{"formula": "ScPd2In", "sg": "Fm-3m", "case": "with the lattice vectors of ScAg2In", "xc": "GGA-PBE", "bulk modulus [GPa]": 72}
{"formula": "Lu4P2O3", "sg": "P-6m2", "xc": "SevenNet-0+D3(BJ) (machine-learned potential)", "bulk modulus [GPa]": 108}
{"formula": "Rb2Pd3Te4", "sg": "Fddd", "xc": "MACE-MPA-0 (machine-learned potential)", "bulk modulus [GPa]": 18}
{"formula": "HfNb3Si4", "sg": "Pmm2", "xc": "PET-OMAD-S (machine-learned potential)", "bulk modulus [GPa]": 156}
{"formula": "In3La", "sg": "P4/mmm", "case": "with the lattice vectors of Li3La", "xc": "PET-OMAD-S (machine-learned potential)", "bulk modulus [GPa]": 53}
{"formula": "Janus SnSSe", "sg": "P3m1", "xc": "r2SCAN+D3(BJ)", "bulk modulus [GPa]": 34}
{"formula": "Pb3CdSn2Te6", "sg": "Cmmm", "xc": "SevenNet-0 (machine-learned potential)", "bulk modulus [GPa]": 37}
{"formula": "TiTa5C6", "sg": "P-3m1", "xc": "PET-OMat-S (machine-learned potential)", "bulk modulus [GPa]": 304}
{"formula": "YSi2", "sg": "P6/mmm", "xc": "PET-OMAD-S (machine-learned potential)", "bulk modulus [GPa]": 86}
{"formula": "GaAlP2", "sg": "P-4m2", "xc": "GGA-PBE", "bulk modulus [GPa]": 80}
{"formula": "RuNiSi2", "sg": "P2_1", "xc": "PET-OMat-S (machine-learned potential)", "bulk modulus [GPa]": 211}
{"formula": "LiNbO3-type MgSiO3", "xc": "rigid-ion Morse (force field)", "bulk modulus [GPa]": 208, "observed": "MgSiO3 (perovskite, Pnma): bulk modulus = 266 GPa (300 K)"}
{"formula": "ZrTi2Mo2N5", "sg": "C2/m", "xc": "PET-OMat-S (machine-learned potential)", "bulk modulus [GPa]": 263}
{"formula": "Ga4P2AsSb", "sg": "R3m", "xc": "MACE-MPA-0 (machine-learned potential)", "bulk modulus [GPa]": 63}
{"formula": "Ag2YInS4", "sg": "I-4", "xc": "LDA", "bulk modulus [GPa]": 67}
{"formula": "Cd4SSe2Te", "sg": "P3m1", "xc": "GGA-PBEsol", "bulk modulus [GPa]": 50}
{"formula": "ZrTaSi2", "sg": "P4/mmm", "xc": "r²SCAN", "bulk modulus [GPa]": 140}
{"formula": "In2Ag3Sn2", "sg": "C2/m", "xc": "PET-OMat-S (machine-learned potential)", "bulk modulus [GPa]": 47}
{"formula": "HfWMo2N4", "sg": "C2/m", "xc": "SevenNet-l3i5 (machine-learned potential)", "bulk modulus [GPa]": 247}
{"formula": "3C-SiC", "sg": "F-43m", "xc": "GGA-PBE", "bulk modulus [GPa]": 212, "observed": "bulk modulus = 220 GPa (β)"}
{"formula": "Pd", "xc": "r2SCAN+rVV10", "bulk modulus [GPa]": 196, "observed": "bulk modulus = 180 GPa (fcc)"}
{"formula": "AlPb2NbO6", "sg": "I4mm", "case": "Amm2 ordering, 100% unlike pairs", "xc": "GGA-PBE", "bulk modulus [GPa]": 169}
{"formula": "K2LaScTe4", "sg": "C2/m", "xc": "GGA-PBE", "bulk modulus [GPa]": 27}
{"formula": "cubic perovskite AgMgF3", "xc": "PET-MAD-S 1.6 (machine-learned potential)", "bulk modulus [GPa]": 90}
{"formula": "TaRuCoAl", "sg": "P4mm", "xc": "GGA-PBEsol", "bulk modulus [GPa]": 225}
{"formula": "Al5GaN6", "sg": "P31m", "xc": "GGA-PBE", "bulk modulus [GPa]": 190}
{"formula": "wurtzite AlAs", "xc": "r²SCAN", "bulk modulus [GPa]": 77, "observed": "AlAs (zincblende, F-43m): bulk modulus = 74 GPa"}
{"formula": "PdNiSi2", "sg": "P2_1/m", "xc": "SevenNet-l3i5 (machine-learned potential)", "bulk modulus [GPa]": 156}
{"formula": "Hf2Ta2NbC5", "sg": "R-3m", "xc": "SevenNet-l3i5 (machine-learned potential)", "bulk modulus [GPa]": 280}
{"formula": "Ge3Si3N8", "sg": "R3", "xc": "PET-OMAD-S (machine-learned potential)", "bulk modulus [GPa]": 223}
{"formula": "LiAgPtSn", "sg": "F-43m", "xc": "MACE-MPA-0 (machine-learned potential)", "bulk modulus [GPa]": 89}
{"formula": "anti-K2NiF4-type Ca4P2O", "xc": "PET-OMAD-S (machine-learned potential)", "bulk modulus [GPa]": 64}